First-principles data

We ran LAK on CaBe2Ge2-type As2Pt2Sr (crystal structure from r2SCAN) and found that its average carrier speed at the Fermi level is 5.59 ×10⁵ m/s. When AlCu4 in P2_13, cubic (crystal structure from r2SCAN) is calculated with r²SCAN, the average carrier speed at the Fermi level is 5.67 ×10⁵ m/s. We ran GGA-PBEsol on Y5Ni2Bi in I4/mcm (r2SCAN structure) and found that its average carrier speed at the Fermi level is 2.07 ×10⁵ m/s. We ran r²SCAN on SrPdIn4 in Cmcm (r2SCAN structure, axes a < c < b) and found that its average carrier speed at the Fermi level is 8.70 ×10⁵ m/s. We ran r2SCAN with spin–orbit coupling on Ni3Pb2S2 in R-3m (r2SCAN structure) and found that its average carrier speed at the Fermi level is 2.75 ×10⁵ m/s. We ran r2SCAN with spin–orbit coupling on PdYZn in Pnma, orthorhombic (relaxed using the r2SCAN functional, b the shortest axis and c the longest) and found that its average carrier speed at the Fermi level is 5.40 ×10⁵ m/s. When ClGa4La3 in I4/mcm, tetragonal (crystal structure from r2SCAN) is calculated with LAK, the average carrier speed at the Fermi level is 4.82 ×10⁵ m/s. We ran r²SCAN on NbPd2 in Immm (r2SCAN structure, axes a < b < c) and found that its average carrier speed at the Fermi level is 6.21 ×10⁵ m/s. When Ni8Bi8SI in P4 (r2SCAN structure) is calculated with r²SCAN, the average carrier speed at the Fermi level is 3.35 ×10⁵ m/s. When Ca2GaPd2 in C2/c, monoclinic (r²SCAN geometry, b < c < a setting) is calculated with r²SCAN, the average carrier speed at the Fermi level is 5.97 ×10⁵ m/s. We ran GGA-PBEsol on As2LaRu2 in I4/mmm, tetragonal (crystal structure from r2SCAN) and found that its average carrier speed at the Fermi level is 5.03 ×10⁵ m/s. When AlPd2Y in P6_3/mmc, hexagonal (crystal structure from r2SCAN) is calculated with HSE06, the average carrier speed at the Fermi level is 7.24 ×10⁵ m/s. We ran LAK on GaNi2Sc in Fm-3m, cubic (crystal structure from r2SCAN) and found that its average carrier speed at the Fermi level is 4.93 ×10⁵ m/s. We ran r²SCAN on La5Ru3Al2 in I213 (r2SCAN structure) and found that its average carrier speed at the Fermi level is 2.58 ×10⁵ m/s. When CaPb3 in Pm-3m, cubic (crystal structure from r2SCAN) is calculated with GGA-PBEsol (remark: the lattice has imaginary phonons at 295 K in one or more functionals), the average carrier speed at the Fermi level is 9.17 ×10⁵ m/s. We ran HSE06 on Al4Li9 in C2/m, monoclinic (r²SCAN geometry, b < c < a setting) and found that its average carrier speed at the Fermi level is 8.10 ×10⁵ m/s.